Simulation summary

compound	space group	functional	remark	result
LiTiPdAl	F-43m	mTASK	-	m<sub>h</sub>* (harmonic average over directions) 0.946 m_0
beta-silyl rubidium	-	DFT-LDA	-	m<sub>h</sub>* (harmonic average over directions) 1.930 m_0; Hill shear modulus 8.93 GPa; Young's modulus E in the Hill approximation 22.79 GPa; VRH Poisson's ratio 0.276; longitudinal acoustic velocity (polycrystalline average) 3.437 km s⁻¹
Na<sub>2</sub>PS<sub>4</sub>Sc	P2/m	DFT-LDA	-	m<sub>h</sub>* (harmonic average over directions) 0.335 m_0
SrInAlTe4	P4/nbm	r2SCAN meta-GGA	-	m<sub>h</sub>* (harmonic average over directions) 0.609 m_0
Sb<sub>2</sub>Se<sub>5</sub>Sn	P1	r2SCAN+D3(BJ)	doubtful	m<sub>h</sub>* (harmonic average over directions) 1.095 m_0
Al<sub>2</sub>AsP	R3m	DFT-LDA	-	m<sub>h</sub>* (harmonic average over directions) 0.278 m_0
CsLiO<sub>2</sub>Zn	P3m1	PBEsol+D3	-	m<sub>h</sub>* (harmonic average over directions) 1.657 m_0
CsRbIn2Br6	Cm	MS0	doubtful	m<sub>h</sub>* (harmonic average over directions) 1.904 m_0
F<sub>2</sub>LaLuS<sub>2</sub>	C2/m	r2SCAN-L	-	m<sub>h</sub>* (harmonic average over directions) 0.604 m_0
CdCs<sub>2</sub>P<sub>2</sub>Rb<sub>2</sub>	R-3m	SCAN	-	m<sub>h</sub>* (harmonic average over directions) 1.387 m_0
AlCuMg<sub>2</sub>S<sub>4</sub>	I-4	TASK	doubtful	m<sub>h</sub>* (harmonic average over directions) 2.382 m_0
magnesium germanium diarsenide (MgGeAs<sub>2</sub>)	Pna2<sub>1</sub>	r2SCAN meta-GGA	-	m<sub>h</sub>* (harmonic average over directions) 0.250 m_0; ω<sub>max</sub>(Γ) of the simulation cell 296.1 cm-1
KNaSSe	P3m1	r2SCAN meta-GGA	doubtful: two programs disagree under PBEsol	m<sub>h</sub>* (harmonic average over directions) 1.273 m_0
Ba<sub>2</sub>S<sub>3</sub>Sr	P-3m1	r2SCAN meta-GGA	-	m<sub>h</sub>* (harmonic average over directions) 0.610 m_0
HfS<sub>2</sub>Se<sub>2</sub>Sn	C2	GGA-PBEsol	doubtful	m<sub>h</sub>* (harmonic average over directions) 1.185 m_0
O<sub>4</sub>SbY	Cmmm	LMBJ	-	m<sub>h</sub>* (harmonic average over directions) 2.721 m_0
KHBr2	I4/mcm	GGA-PBEsol	-	m<sub>h</sub>* (harmonic average over directions) 0.972 m_0; Hill shear modulus 7.15 GPa; Young's modulus E in the Hill approximation 18.13 GPa; elastic modulus C<sub>11</sub> 26.17 GPa; elastic modulus C<sub>12</sub> 13.62 GPa
Na2TeO4	I-42m	r2SCAN meta-GGA	doubtful	m<sub>h</sub>* (harmonic average over directions) 7.912 m_0
CdKNaS<sub>4</sub>Sn	I-4	MS0	-	m<sub>h</sub>* (harmonic average over directions) 1.085 m_0
CdLu<sub>2</sub>O<sub>6</sub>Si	R-3	EV93	doubtful	m<sub>h</sub>* (harmonic average over directions) 2.170 m_0
Al<sub>2</sub>GaN<sub>4</sub>Sc	P2/m	mBJ	-	m<sub>h</sub>* (harmonic average over directions) 0.656 m_0
AgAsBiLiO<sub>6</sub>	R3	sX-LDA	doubtful	m<sub>h</sub>* (harmonic average over directions) 2.203 m_0
Ag<sub>2</sub>GeHgSe<sub>4</sub>	I-4	r2SCAN meta-GGA	doubtful: the gap is so narrow that the bands may be inverted	m<sub>h</sub>* (harmonic average over directions) 0.144 m_0
Ca₈SeSTe₆	Pmm2, no. 25	r2SCAN+D3(BJ)	-	m<sub>h</sub>* (harmonic average over directions) 0.404 m_0
Sr2LuBiO6	C2/m	GGA-PBEsol	doubtful	m<sub>h</sub>* (harmonic average over directions) 1.385 m_0
CdScAsS	R3m	AM05	-	m<sub>h</sub>* (harmonic average over directions) 1.565 m_0
Cu<sub>2</sub>HgS<sub>2</sub>Se<sub>2</sub>Si	Fmm2	GGA-PBEsol	-	m<sub>h</sub>* (harmonic average over directions) 0.410 m_0; Hill shear modulus 26.94 GPa; Young's modulus E in the Hill approximation 72.23 GPa; VRH Poisson's ratio 0.341; longitudinal acoustic velocity (polycrystalline average) 4.349 km s⁻¹
AlPTeZn	R3m	OFR2	-	m<sub>h</sub>* (harmonic average over directions) 0.280 m_0
CsKO<sub>2</sub>Pd	C2/m	GGA-PBEsol	doubtful	m<sub>h</sub>* (harmonic average over directions) 1.580 m_0
cadmium metatantalate (CdTa<sub>2</sub>O<sub>6</sub>)	Imm2	GGA-PBEsol	-	m<sub>h</sub>* (harmonic average over directions) 1.928 m_0; Hill shear modulus 85.68 GPa; Young's modulus E in the Hill approximation 221.8 GPa; VRH Poisson's ratio 0.294; longitudinal acoustic velocity (polycrystalline average) 5.977 km s⁻¹
CsLuO<sub>2</sub>	R-3m	GGA-PBEsol	-	m<sub>h</sub>* (harmonic average over directions) 1.056 m_0; Hill shear modulus 52.08 GPa; Young's modulus E in the Hill approximation 131.4 GPa; elastic modulus C<sub>11</sub> 202.4 GPa; elastic modulus C<sub>12</sub> 54.21 GPa
Mg2HgZn2Te5	R3m	AM05	-	m<sub>h</sub>* (harmonic average over directions) 0.248 m_0